Q: What does DFT (PBE) give for tetragonal Zr2GeSiO8 (I-4)?
A: The crystallographic density Dx is 5.459 g/cm3, the mean distance to the closest neighbouring atom is 1.801 Å, the cell parameter a is 4.844 Å, the c lattice constant is 10.66 Å and the Zr-site bond distance averaged over the first neighbor shell is 2.188 Å.

Q: What does DFT (PBEsol) give for pyrochlore Bi2Sn2O7 (Fd-3m) (+3% biaxial strain in the (001) plane)?
A: The crystallographic density Dx is 8.203 g/cm3, the mean distance to the closest neighbouring atom is 2.157 Å, the shortest center-to-vertex distance in the Sn coordination polyhedron is 2.086 Å, the longest Sn–neighbour distance in the first coordination sphere is 2.113 Å and the lattice strain Δd/d0 of the (001) planes is -2.441 %.

Measurements on HfC (face-centred cubic, Fm-3m) find a density of 12.7 g/cm³ (theoretical density).
Q: What does DFT-LDA give for zinc-blende HfC (F-43m)?
A: The crystallographic density Dx is 10.36 g/cm3, the mean distance to the closest neighbouring atom is 2.148 Å, the cell parameter a is 4.961 Å and the ⟨dNN⟩ (Hf site, 4-fold coordination) is 2.148 Å.

Experimentally, CdF2 (Fm-3m) has a density of 6.33 g/cm³ (298 K) and a = 5.411 Å (fluorite).
Task: estimate the DFT (PBE) result for fluorite CdF2.
Answer: crystallographic density Dx 6.071 g/cm3, mean distance to the closest neighbouring atom 2.373 Å, cell parameter a 5.480 Å and ⟨dNN⟩ (Cd site, 8-fold coordination) 2.373 Å

Q: What does DFT (PBE) give for rhombohedral Sc3PTe7 (R3m) (under 4 GPa)?
A: The crystallographic density Dx is 5.536 g/cm3, the mean distance to the closest neighbouring atom is 2.710 Å and the Te-site bond distance averaged over the first neighbor shell is 2.764 Å.

Task: estimate the DFT (PBEsol) result for trigonal SnTiSe (P3m1).
Answer: crystallographic density Dx 6.687 g/cm3, mean distance to the closest neighbouring atom 2.626 Å, cell parameter a 3.342 Å, c lattice constant 6.304 Å and ⟨dNN⟩ (Se site, 3-fold coordination) 2.490 Å

Task: estimate the DFT (PBEsol) result for cubic PdSiAs (F-43m).
Answer: crystallographic density Dx 6.646 g/cm3, mean distance to the closest neighbouring atom 2.571 Å, cell parameter a 5.937 Å and ⟨dNN⟩ (Pd site, 8-fold coordination) 2.571 Å

Q: What does DFT (PBEsol) give for Zn6SSe5 (P3m1)?
A: The crystallographic density Dx is 5.192 g/cm3, the mean distance to the closest neighbouring atom is 2.407 Å, the cell parameter a is 3.944 Å, the c lattice constant is 19.45 Å and the ⟨dNN⟩ (Zn site, 4-fold coordination) is 2.421 Å.

Task: estimate the DFT (PBEsol) result for rhombohedral AlSc2Y2N5 (R3m).
Answer: crystallographic density Dx 5.114 g/cm3, mean distance to the closest neighbouring atom 2.260 Å, cell parameter a 3.232 Å, c lattice constant 39.28 Å and ⟨dNN⟩ (Al site, 6-fold coordination) 2.172 Å

Task: estimate the DFT (PBE) result for Y2GaAlN4 (Pmm2).
Answer: crystallographic density Dx 4.937 g/cm3, mean distance to the closest neighbouring atom 2.045 Å, cell parameter a 3.541 Å, lattice constant b 4.803 Å, c lattice constant 6.536 Å and ⟨dNN⟩ (Y site, 5-fold coordination) 2.323 Å

Task: estimate the DFT (PBE) result for monoclinic ZrHfGe2Se8 (P2).
Answer: crystallographic density Dx 4.775 g/cm3, mean distance to the closest neighbouring atom 2.475 Å, cell parameter a 6.607 Å, lattice constant b 8.444 Å, c lattice constant 6.728 Å and β (conventional cell) 104.1 degrees

Task: estimate the r2SCAN meta-GGA result for MgSn (R-3m).
Answer: crystallographic density Dx 4.970 g/cm3, mean distance to the closest neighbouring atom 3.014 Å, cell parameter a 3.521 Å, c lattice constant 13.35 Å and ⟨dNN⟩ (Sn site, 12-fold coordination) 3.268 Å

Q: What does r2SCAN meta-GGA give for tetragonal PtCo2Nb (P4/mmm)?
A: The crystallographic density Dx is 12.79 g/cm3, the mean distance to the closest neighbouring atom is 2.632 Å, the cell parameter a is 3.810 Å, the c lattice constant is 3.632 Å and the ⟨dNN⟩ (Pt site, 12-fold coordination) is 2.652 Å.

In the lab, FeCo (wairauite, Pm-3m) shows a density of 8.2 g/cm³.
Q: What does DFT (PBE) give for triclinic FeCo (P-1)?
A: The crystallographic density Dx is 8.368 g/cm3 and the mean distance to the closest neighbouring atom is 2.447 Å.

Task: estimate the PBE+D3(BJ) result for rhombohedral BiSbS3 (R3m).
Answer: crystallographic density Dx 5.771 g/cm3, mean distance to the closest neighbouring atom 2.737 Å, cell parameter a 3.947 Å, c lattice constant 27.32 Å and S-site bond distance averaged over the first neighbor shell 2.809 Å

In the lab, SiO2 (P41212) shows a density of 2.3 g/cm³ (low cristobalite, 296 K) and a = 4.97, c = 6.92 Å (α cristobalite).
Task: estimate the DFT (PBEsol) result for α-cristobalite SiO2 (P4_12_12).
Answer: crystallographic density Dx 2.275 g/cm3, mean distance to the closest neighbouring atom 1.630 Å, cell parameter a 5.015 Å, c lattice constant 6.976 Å and shortest distance between silicon and a neighbouring atom 1.630 Å